- pyroxene SrMnGe2O6: r²SCAN+U max. atomic moment 4.25 μB, volume magnetization μ_0M 0.00 T, min(E_non-FM) − E_FM -5 meV per magnetic atom
- Na3NbSe4 (R3c, no. 161): DFT (PBE) formation energy from the elements -0.97 eV/atom
- CsTi2OTe2 (P4/mmm, no. 123): DFT (r2SCAN) max. atomic moment 0.67 μB, volume magnetization μ_0M 0.00 T, absolute value of the spin polarization at E_F 0.0 %, min(E_non-FM) − E_FM -41 meV per magnetic atom
- Ra2BaWO6 (C2/m, no. 12): DFT (r2SCAN) formation energy from the elements -2.86 eV/atom